First-principles data

Task: estimate the r2SCAN+rVV10 result for ZrO<sub>2</sub>:Mg (3.12 cat%) in the monoclinic P21/c phase with compensating V_O on 1.56% of sites (-2% biaxial strain relative to the polar phase's (001) plane, lowest-energy orientation for this phase, one Zr<sub>31</sub>MgO<sub>63</sub> SQS cell).
Answer: effective coordination number of Mg 5.7, average bond length of Mg 2.092 Å, effective coordination number of Zr 6.6, average bond length of Zr 2.119 Å, effective coordination number of O 3.4 and average bond length of O 2.119 Å

Q: What does r2SCAN+rVV10 give for Mg-substituted polar orthorhombic HfO<sub>2</sub> with Mg on 3.12% of cation sites and 1.56% of the O sites vacant to compensate it (-1% biaxial strain relative to the polar phase's (001) plane, lowest-energy orientation for this phase, one Hf<sub>31</sub>MgO<sub>63</sub> SQS cell)?
A: The effective coordination number of Mg is 5.7, the average bond length of Mg is 2.100 Å, the effective coordination number of Hf is 6.7, the average bond length of Hf is 2.120 Å, the effective coordination number of O is 3.4 and the average bond length of O is 2.119 Å.